Computed values

Within RPBE harmonic vibrations, +2%-strained Pd/Pt(111) at 200 °C is found to have a metal–adsorbate stretching frequency of CO adsorbed atop of 444 cm^-1 and a C–O stretching frequency of atop CO of 2054 cm^-1. AcSBr [F-43m, no. 216] was studied in r2SCAN+rVV10, where its theoretical band gap equals 3.64 eV.